crystal; symmetry; functional; result
radium magnesium fluoride Ra2MgF6; I4/mmm, #139; DFT (PBEsol); "Hill-averaged shear modulus GH 33.47 GPa; E_VRH 85.29 GPa; elastic modulus C11 118.4 GPa; elastic modulus C12 37.10 GPa; elastic modulus C13 43.75 GPa"
BaRh2Si; R-3m; MACE-MPA-0 (machine-learned potential); "Hill-averaged shear modulus GH 27.68 GPa; E_VRH 73.17 GPa; elastic modulus C11 122.2 GPa; elastic modulus C12 58.42 GPa; elastic modulus C13 43.77 GPa; elastic modulus C33 90.42 GPa"
ScHfB4; Immm; SevenNet-l3i5 (machine-learned potential); "Hill-averaged shear modulus GH 156.8 GPa; E_VRH 379.4 GPa; Poisson's ratio (Voigt–Reuss–Hill average) 0.210; longitudinal acoustic velocity (polycrystalline average) 7.568 km s⁻¹; vt (polycrystal) 4.584 km s⁻¹; θD from the mean sound velocity 702.6 K"
YHfP2; R-3m; PET-MAD-S 1.6 (machine-learned potential); "Hill-averaged shear modulus GH 68.31 GPa; E_VRH 169.7 GPa; elastic modulus C11 195.7 GPa; elastic modulus C12 51.32 GPa; elastic modulus C13 80.70 GPa; elastic modulus C33 170.6 GPa"
CaTaNO2; P4mm, #99; SevenNet-l3i5 (machine-learned potential); "Hill-averaged shear modulus GH 44.14 GPa; E_VRH 115.7 GPa; elastic modulus C11 275.6 GPa; elastic modulus C12 80.58 GPa; elastic modulus C13 85.87 GPa; elastic modulus C33 77.87 GPa"
strontium silver phosphide SrAg2P; I-4m2, #119; PET-OMat-S (machine-learned potential); "Hill-averaged shear modulus GH 18.40 GPa; E_VRH 49.47 GPa; elastic modulus C11 99.91 GPa; elastic modulus C12 33.02 GPa; elastic modulus C13 27.53 GPa; elastic modulus C33 101.4 GPa"
intermetallic WMoCoAl; F-43m, #216; MACE-MPA-0 (machine-learned potential); "Hill-averaged shear modulus GH 68.80 GPa; E_VRH 188.8 GPa; elastic modulus C11 318.9 GPa; elastic modulus C12 210.6 GPa; elastic modulus C44 80.79 GPa; Poisson's ratio (Voigt–Reuss–Hill average) 0.372"
ordered As2Se0.5S0.5; P-1, #2; rVV10; "Hill-averaged shear modulus GH 13.42 GPa; E_VRH 33.89 GPa; Poisson's ratio (Voigt–Reuss–Hill average) 0.263"
SnGe9Si2; P3m1, #156; DFT (PBEsol); "Hill-averaged shear modulus GH 42.11 GPa; E_VRH 104.5 GPa; elastic modulus C11 125.8 GPa; elastic modulus C12 42.96 GPa; elastic modulus C13 28.74 GPa; elastic modulus C33 152.3 GPa"
CuBTe2; I-42d; PET-OMAD-S (machine-learned potential); "Hill-averaged shear modulus GH 40.88 GPa; E_VRH 104.4 GPa; elastic modulus C11 119.5 GPa; elastic modulus C12 58.63 GPa; elastic modulus C13 60.59 GPa; elastic modulus C33 105.0 GPa"
intermetallic Ta3PdZn2; P4/mmm, #123; PET-OMat-S (machine-learned potential); "Hill-averaged shear modulus GH 72.64 GPa; E_VRH 190.1 GPa; elastic modulus C11 278.6 GPa; elastic modulus C12 105.0 GPa; elastic modulus C13 123.8 GPa; elastic modulus C33 231.4 GPa"
intermetallic YPtAl; P-62m, #189; DFT (PBEsol); "Hill-averaged shear modulus GH 39.82 GPa; E_VRH 107.5 GPa; elastic modulus C11 157.0 GPa; elastic modulus C12 84.21 GPa; elastic modulus C13 109.8 GPa; elastic modulus C33 163.3 GPa"
SnPb4SeTe4; C2/m, #12; PET-OMat-S (machine-learned potential); "Hill-averaged shear modulus GH 18.93 GPa; E_VRH 48.87 GPa; highest Γ-point phonon frequency of the simulation cell 109.9 1/cm; mixing enthalpy with respect to C2/m Pb5SeTe4 and C2/m Sn5SeTe4 -1.672 meV atom⁻¹; Poisson's ratio (Voigt–Reuss–Hill average) 0.291; longitudinal acoustic velocity (polycrystalline average) 2.914 km s⁻¹"
HfVCN; Pmn21, #31; PET-MAD-S 1.6 (machine-learned potential); "Hill-averaged shear modulus GH 106.9 GPa; E_VRH 279.2 GPa; Poisson's ratio (Voigt–Reuss–Hill average) 0.306; longitudinal acoustic velocity (polycrystalline average) 6.281 km s⁻¹; vt (polycrystal) 3.321 km s⁻¹; θD from the mean sound velocity 497.9 K"
Mg6ZnSe3Te4; R3m, #160; PET-MAD-S 1.6 (machine-learned potential); "Hill-averaged shear modulus GH 16.11 GPa; E_VRH 42.81 GPa; elastic modulus C11 67.95 GPa; elastic modulus C12 30.25 GPa; elastic modulus C13 26.20 GPa; elastic modulus C33 73.52 GPa"
scheelite-type BaWO4; I41/a; r2SCAN meta-GGA; "Hill-averaged shear modulus GH 26.19 GPa; E_VRH 69.06 GPa; elastic modulus C11 98.82 GPa; elastic modulus C12 58.10 GPa; elastic modulus C13 44.08 GPa; elastic modulus C33 85.00 GPa"